First-principles data

[DFT-r2SCAN] Be4WO7 in F-43m: net magnetic moment μ = 0.00 μB/atom
[DFT-r2SCAN] LuNiP in I41md, No. 109: net magnetic moment μ = 0.00 μB/atom
[DFT-r2SCAN] LaRe2Si2 in I4/mmm: net magnetic moment μ = 0.00 μB/atom
[r2SCAN+rVV10] CsCuO2 in Immm, No. 71: net magnetic moment μ = 0.00 μB/atom
[r2SCAN+rVV10] PdPt2Bi2Te2 in R3m, No. 160: net magnetic moment μ = 0.00 μB/atom
[DFT-HSE06] Cu2HgSiS4 in Pmn21, No. 31: net magnetic moment μ = 0.00 μB/atom
[rev-vdW-DF2] Pb2Th5O12 in I4/mmm, No. 139: net magnetic moment μ = 0.00 μB/atom
[r2SCAN+rVV10] Cs2NbO3Cl in P4mm, No. 99: net magnetic moment μ = 0.00 μB/atom
[DFT-r2SCAN] RuO2 in P42/mnm: net magnetic moment μ = 0.00 μB/atom
[DFT-r2SCAN] La4Ac2O6Te3 in Immm, No. 71: net magnetic moment μ = 0.00 μB/atom
[DFT-r2SCAN] ThRh2Ge2 in P4/nmm, No. 129: net magnetic moment μ = 0.00 μB/atom
[r2SCAN+rVV10] Be2TiN2 in P-3m1: net magnetic moment μ = 0.00 μB/atom
[DFT-r2SCAN] Fe6GeSi in P-6m2, No. 187: net magnetic moment μ = 1.85 μB/atom
[DFT-r2SCAN] Pb(SCN)Cl in Pnma, No. 62: net magnetic moment μ = 0.00 μB/atom
[DFT-r2SCAN] NaInS2 in R-3m, No. 166: net magnetic moment μ = 0.00 μB/atom
[r2SCAN+rVV10] CaGe2F6 in P21/c, No. 14: net magnetic moment μ = 0.00 μB/atom
[DFT-r2SCAN] LaPb2 in Cmmm, No. 65: net magnetic moment μ = 0.00 μB/atom
[DFT-r2SCAN] K2Zn2AlAs3 in Pm: net magnetic moment μ = 0.00 μB/atom
[DFT-r2SCAN] LiMgPdSn in F-43m: net magnetic moment μ = 0.00 μB/atom
[DFT-HSE06] K2HgO2 in I4/mmm, No. 139: net magnetic moment μ = 0.00 μB/atom
[DFT-r2SCAN] Li7Cu2Nb3S12 in P-42m, No. 111: net magnetic moment μ = 0.00 μB/atom
[DFT-PBEsol] CsSn2 in P-3m1: net magnetic moment μ = 0.00 μB/atom
[DFT-r2SCAN] YZr2N3 in I4/mmm, No. 139: net magnetic moment μ = 0.00 μB/atom
[DFT-r2SCAN] LaIrGa2 in Cmcm: net magnetic moment μ = 0.00 μB/atom
[r2SCAN+rVV10] Cs2CeBr6 in Fm-3m: net magnetic moment μ = 0.00 μB/atom
[DFT-r2SCAN] NaLi2GaF6 in R3, No. 146: net magnetic moment μ = 0.00 μB/atom
[r2SCAN+D3] XeCl2 in P42/mnm: net magnetic moment μ = 0.00 μB/atom
[DFT-r2SCAN] AcBe2Si2 in I4/mmm, No. 139: net magnetic moment μ = 0.00 μB/atom
[r2SCAN+rVV10] NaCaSb in F-43m, No. 216: net magnetic moment μ = 0.00 μB/atom
[r2SCAN+rVV10] NaInBr2 in Cmcm, No. 63: net magnetic moment μ = 0.00 μB/atom
[r2SCAN+rVV10] LiSrLaSe3 in Imm2, No. 44: net magnetic moment μ = 0.00 μB/atom
[DFT-r2SCAN] Ba4Pb3O10 in Cmce, No. 64: net magnetic moment μ = 0.00 μB/atom